ScZr2Rh4Zn [R-3m], +3% biaxial strain in the (11-20) plane / PET-MAD-S 1.6 (machine-learned potential) / cell volume per atom 16.6 Å3/atom
Au4Sn2BiSb [Fmmm] / PET-MAD-S 1.6 (machine-learned potential) / cell volume per atom 23.9 Å3/atom
Cu2CdHfSe4 [I-42m], -1% uniaxial strain along [001] / DFT-PBEsol / cell volume per atom 23.7 Å3/atom
Ca3ScNSb2 [No. 71] / DFT-PBEsol / cell volume per atom 23.6 Å3/atom